Calculated properties

We ran PBEsol on rescaled r2SCAN geometries on (111) cleavage through a layer of interstitial H in metallic rhodium (space group Fm-3m) (H coverage of the plane 31.98 atoms nm⁻² or 2 per primitive 1×1 cell, no net cell charge, cleavage through a 2.19 Å interlayer gap) (remark: not checked against measurements; the guests' form in the crystal is probably only metastable) and found that its Griffith work of fracture after relaxation (both fracture surfaces together) is 1.157 J/m2. We ran HSE06 on r2SCAN geometries on cleavage on the (10-10) plane of BeO (space group P63mc) (wurtzite structure, cut between atomic planes 1.56 Å apart, with Be and O outermost on both sides) (remark: not checked against measurements) and found that its relaxed W_sep (1×1 cell, total for the two surfaces) is 2.64 J/m2. When cleavage on the (100) plane of Cu3Sn (space group Pmmn) (D0a structure, axes b < c < a, with a stepped cut in a cell of 4.28 × 9.56 Å) is calculated with r2SCAN (remark: not checked against measurements), the relaxed W_sep (two-surface total, lowest-energy r2SCAN geometry found) is 2.20 J/m2. When brittle cleavage along a (111) sheet of Bi solutes occupying Cu lattice sites in copper (space group Fm-3m) (9.04 Bi atoms/nm² (1 per 2 primitive surface cells), charge-neutral supercell, cleaved between atomic layers 2.06 Å apart) is calculated with r2SCAN+rVV10 on r2SCAN geometries (remark: not checked against measurements; the guests by themselves already part the crystal), the Griffith work of fracture after relaxation (both fracture surfaces together) is 1.407 J/m2. We ran r2SCAN+rVV10 on r2SCAN geometries on cleavage along the (210) plane of zirconium monocarbide (space group Fm-3m) (cleaved between atomic layers 1.05 Å apart, each surface terminated by both Zr and C) (remark: not checked against measurements) and found that its relaxed W_sep (1×1 cell, total for the two surfaces) is 5.65 J/m2, its rigid W_sep (both faces together, unrelaxed) is 6.63 J/m2 and its critical stress σ_c for rigid cleavage, estimated at the r²SCAN peak-stress opening is 38.5 GPa. When brittle cleavage along a (111) sheet of Si solutes occupying Ir lattice sites in iridium (space group Fm-3m) (3.91 Si atoms/nm² (1 per 4 primitive surface cells), charge-neutral supercell, cleaved between atomic layers 2.22 Å apart) is calculated with RPBE on rescaled r2SCAN geometries (remark: not checked against measurements), the Griffith work of fracture after relaxation (both fracture surfaces together) is 3.79 J/m2. We ran RPBE on rescaled r2SCAN geometries on cleavage along the (100) plane of nickel disilicide (space group Fm-3m) (fluorite-type structure, stepped cut in a 5.38 × 5.38 Å cell) (remark: not checked against measurements) and found that its relaxed W_sep (two-surface total, lowest-energy r2SCAN geometry found) is 2.32 J/m2. When cleavage along the (11-20) plane of hafnium metal (space group P63/mmc) (cut across the 1.60 Å interlayer gap) is calculated with PBEsol on rescaled r2SCAN geometries (remark: not checked against measurements; may be of another magnetic state), the relaxed W_sep (1×1 cell, total for the two surfaces) is 4.06 J/m2, the rigid W_sep (both faces together, unrelaxed) is 4.35 J/m2 and the critical stress σ_c for rigid cleavage, estimated at the r²SCAN peak-stress opening is 20.0 GPa. We ran RPBE on rescaled r2SCAN geometries on cleavage along the (10-11) plane of elemental bismuth (space group R-3m) (A7-type, stepped (non-planar) cut, in-plane cell 9.06 Å × 9.80 Å with an angle of 62°) (remark: not checked against measurements; may depend on the slab's thickness) and found that its relaxed W_sep (two-surface total, lowest-energy r2SCAN geometry found) is 0.542 J/m2. We ran r2SCAN+rVV10 on r2SCAN geometries on cleavage along the (110) plane of tantalum mononitride (space group Fm-3m) (cleavage plane bisecting an atomic layer, N and Ta terminations on the two sides) (remark: not checked against measurements; in r2SCAN the structure is unstable, or nearly so, even before it's strained; may depend on the slab's thickness; r2SCAN probably overstates the clean faces' magnetism; the clean faces are a reconstruction, which may need heat to form; the slab may have begun to change phase, so it may depend on the thickness; the slab has begun to turn into another phase) and found that its relaxed W_sep (1×1 cell, total for the two surfaces) is 3.09 J/m2. We ran r2SCAN+rVV10 on r2SCAN geometries on cleavage along the (10-11) plane of moly disilicide (space group P6222) (C40 structure, split-layer cut (one plane's atoms distributed over both sides), symmetric Si termination) (remark: not checked against measurements; r2SCAN probably overstates the clean faces' magnetism; treated as a metal, though r2SCAN gives it a small gap) and found that its relaxed W_sep (1×1 cell, total for the two surfaces) is 4.86 J/m2. We ran PBEsol on rescaled r2SCAN geometries on cleavage along the (111) plane of boron nitride (space group F-43m) (stepped cut, 5.11 Å × 5.11 Å cell with a cell angle of 60°) (remark: not checked against measurements; may depend on the slab's thickness; the slab has begun to turn into another phase) and found that its relaxed W_sep (two-surface total, lowest-energy r2SCAN geometry found) is 8.98 J/m2.